First-principles data

compound  symmetry  theory  density of states within about 0.2 eV of the Fermi level [states/eV per atom]
CaPtSiGe2  I4mm  LDA  0.326